Simulation summary

An aluminum-on-cobalt substitution in CoNi$_{3}$Ge$_{2}$Si$_{2}$ (Amm2) (substitution level 1/4) was studied in DFT-r2SCAN, where its average DOS within approximately ±0.4 eV of the Fermi level equals 0.310 states/eV per atom.
A barium-on-titanium substitution in 1T-TiS$_{2}$ (P$\bar{3}$m1) (11.1% Ba substitution) was studied in rVV10, where its average DOS within approximately ±0.4 eV of the Fermi level equals 0.272 states/eV per atom.
Within DFT-PBEsol, a hydrogen-on-oxygen substitution (next to 1 Cu) in Sr$_{2}$CuO$_{3}$ (Immm) (substitution level 1/15) is found to have an average DOS within approximately ±0.4 eV of the Fermi level of 0.174 states/eV per atom.
A zinc-on-aluminum substitution (next to 12 Al) in NiAl$_{7}$ (Fm$\bar{3}$m) (substitution level 1/28) was studied in DFT (LDA), where its average DOS within approximately ±0.4 eV of the Fermi level equals 0.434 states/eV per atom.